Simulation summary

GLLB-SC gives SnHgSe2 (R3m) (remark: doubtful) an electron effective mass of 0.33 m₀.

GGA-PBEsol gives Li3AgF4 (No. 221) an electron effective mass of 0.56 m₀.

r²SCAN predicts that Mn2GeI6 (No. 162) (remark: not the ground state; doubtful) has an electron effective mass of 2.37 m₀.

r2SCAN+D3(BJ) predicts that a freestanding sheet of bulk Janus 2H-MoSSe (2 layers thick) has an electron effective mass of 0.49 m₀.

HSE03 predicts that ZrBrCl (No. 11) (remark: doubtful) has an electron effective mass of 0.63 m₀.

r²SCAN predicts that Sr3PbBa2B2N6 (I4mm) has an electron effective mass of 0.75 m₀.

GGA-PBEsol gives B4CO4 (I-4) an electron effective mass of 0.55 m₀.

GGA-PBEsol predicts that PbCd3S4 (No. 8) has an electron effective mass of 0.37 m₀.

r2SCAN+rVV10 predicts that YMn3AlGa3O12 (No. 148) (remark: not the ground state; doubtful) has an electron effective mass of 7.46 m₀.

rev-vdW-DF2 gives Sb2OSTe (C2/m) an electron effective mass of 0.22 m₀.

mBEEF predicts that MgZnSiO4 (P2/m) has an electron effective mass of 0.38 m₀.

GGA-PBEsol predicts that BaMgO2 (No. 62) has an electron effective mass of 0.55 m₀.

HSE06 gives a freestanding sheet of MnPdO4 (No. 12) (1L) (remark: not the ground state) an electron effective mass of 0.72 m₀.

OFR2 predicts that SrCaAs2P4 (No. 1) has an electron effective mass of 0.35 m₀.

LDA predicts that ScIn3S6 (No. 11) has an electron effective mass of 0.16 m₀.

HLE16 predicts that Bi2Sb2SeTe5 (P2/m) has an electron effective mass of 0.16 m₀.

r²SCAN predicts that Cu2MoWO7 (No. 2) has an electron effective mass of 3.31 m₀.

LDA predicts that RhTeBr (No. 11) (remark: doubtful: the gap is so narrow that the bands may be inverted) has an electron effective mass of 0.38 m₀.

HSE06+D3(BJ) predicts that a freestanding sheet of orthorhombic SiP2 (No. 62) (3 layers thick) (remark: doubtful) has an electron effective mass of 0.24 m₀.

r²SCAN predicts that Sn2GeSi (No. 11) (remark: doubtful: the gap is so narrow that the bands may be inverted) has an electron effective mass of 0.08 m₀.

r2SCAN+D4+SOC gives Ag4Zn4Al3GaTe12 (No. 1) an electron effective mass of 0.13 m₀.

SOGGA gives Li3PTe4 (No. 31) (remark: doubtful) an electron effective mass of 0.63 m₀.

BEEF-vdW predicts that La2YIn3Te6 (No. 12) (remark: doubtful) has an electron effective mass of 0.84 m₀.

HSE06 predicts that Cu4Si2SeS5 (No. 8) has an electron effective mass of 0.51 m₀.